Calculated properties

PBEsol gives the band of the rock of CH3 bonded to Hf (the lower in wavenumber of 2 such; one mode per cell) at the reacting site after the step O-H* + Hf(MeCp)2Me(OMe) → O-Hf(MeCp)2Me* + MeOH on hydroxylated α-cristobalite SiO2(101) (single silanols, 4.9 OH/nm²) (simulation cell of 1.6 nm²) (remark: not checked against measurements; the product may have lower forms) an IR intensity per cell with the field normal to the surface of 3.0 km/mol. r²SCAN gives diffusion of the Si vacancy along the (112)[1-10] symmetric tilt grain boundary in C11b MoSi2 (remark: not checked against measurements) a defect formation energy at the boundary minus that of the same defect in bulk MoSi2 of -1.46 eV. HSE06 gives Pt substituting for Si (Pt(Si)) in 4H-SiC (4H polytype, charge -2, spin 1, on the hexagonal site of Si, about C3v symmetry, nucleus: Pt with 4 C at 2.09 to 2.13 Å, part of the defect and with the most spin) (remark: transition-metal guests' couplings missed their lab check; the ground state is unsure; much of the isotropic part may be the PAW potential's error; the orbital term is left out, and may be large) an isotropic hyperfine interaction a_iso with platinum-195 of -458 MHz. r²SCAN gives Cl diffusion along the coincidence interface of Cu(111) with Si-terminated 3C-SiC(111) (matched at 13:9 surface cells, rotated by 13.9°, SiC strained by -1.4% and -1.4%) (remark: this method missed its lab check; an idealized interface) a segregation energy relative to the most stable site in bulk Cu (negative = favourable) of -1.56 eV. HSE06 predicts that interstitial H next to a native O interstitial (H(i)–O(i)) in beta-Ga2O3 (total magnetization (μB): 0 for q = +1, 1 for q = 0) (remark: a lower electronic state was found; one charge is never the lowest (negative U); one vibration describes it poorly; such values missed their lab check) has a Huang-Rhys parameter for charge state +1, from the relaxed geometry of charge state 0 of 74, a ħω_eff, charge state q = +1, along the +1/0 configuration coordinate of 41 meV and a ħω_eff, charge state q = 0, along the +1/0 configuration coordinate of 43 meV. r2SCAN + T-matrix and Boltzmann transport predicts that interstitial Co (Co(i)) in AlN (defects of charge -1 at 1×10²⁰ cm⁻³, no scattering by free electrons or holes, mean over crystal directions) (remark: this method missed its lab check on dopants that give free carriers; the defect's scattering is probably a little low) has a drop in κ_lat at room temperature of 61 % and a defect-induced thermal resistivity at room temperature of 4.5 m K/kW. RPBE//rev-vdW-DF2 gives the reaction Ru(MeCp)2* + O* → Ru(cyclo[C(CH2)CHCHCHCH])(MeCp)* + OH* on Ru(0001) precovered with 7.5 O per nm² (1.59 nm² cell) an activation energy relative to the separately adsorbed reactants of 1.25 eV. HSE06 predicts that substitutional Au next to interstitial Mn (Au(Si)–Mn(i)) in Si (ground-state configuration in each charge state) has a P_min (q = -1, EF at VBM), lowest principal value of the elastic dipole tensor Pij (P > 0 for expansion) of 7.3 eV, an intermediate principal value of the force dipole tensor (elastic dipole, positive for dilation of the crystal) in the -1 charge state, EF at the valence band top of 7.3 eV and a highest elastic dipole principal value for the defect with charge -1, Fermi level at the top of the valence band (expansion positive) of 9.1 eV. r²SCAN predicts that Mo on the Ni site at the (011) twin boundary in MnP-type NiSi (most open Ni substitutional site, solute coverage 1/0.66 nm⁻²) (remark: not checked against measurements) has an E_seg relative to a substitutional site in bulk NiSi (negative if bound) of -0.08 eV. spin-polarized r2SCAN+rVV10 on geometries relaxed without spin gives a shorted metal-ferroelectric-metal structure of Pca2_1 Hf0.5Zr0.5O2(001) with O-terminated RuO2(100) as top and bottom electrodes (8 cation planes thick, ordered alloy, rutile RuO2 strained to fit the film, abrupt single-domain model, polarization counted from cubic fluorite, with 1/2 O added for each outermost cation at its top interface, at the top electrode) (remark: the same calculation in r2SCAN+rVV10 missed its lab check; sensitive to spin; includes any change in the interface's bonding) an electron barrier with polarization pointing away from the electrode minus that with it pointing toward the electrode of -0.04 eV. HSE06 gives Si substituting for Hf next to Ti substituting for Hf (Si(Hf)–Ti(Hf)) in HfO2 (#29) (charge -3, spin 3/2, about C1 symmetry, nucleus: Hf with 7 O at 2.09 to 2.19 Å, 3.91 Å from the atom with the most spin) (remark: hardly checked against measurements for such a metal; a state with opposed spins is lower; the ground state is unsure; the electron may be partly the host's own; the isotropic part lacks core polarization) a hafnium-177 hyperfine interaction tensor eigenvalue closest to zero of 3.38 MHz, a ¹⁷⁷Hf A-tensor eigenvalue of intermediate magnitude of 3.66 MHz and a ¹⁷⁷Hf HFC principal value Aii (greatest in magnitude) of 4.08 MHz. DD-PBE0 + transition-state theory with r2SCAN prefactors predicts that interstitial hydrogen in amorphous indium gallium zinc oxide (In:Ga:Zn = 1:1:4) (N = 156 atoms, sample 4) (remark: a learned potential made the glass; the activation energy is too high, to judge by measurements) has a defect diffusivity at 100 °C in charge state +1, as log10(D in cm²/s) of -14.6, a defect diffusivity at 200 °C in charge state +1, as log10(D in cm²/s) of -11.9, a defect diffusivity at 300 °C in charge state +1, as log10(D in cm²/s) of -10.1 and a defect diffusivity at 400 °C in charge state +1, as log10(D in cm²/s) of -8.9.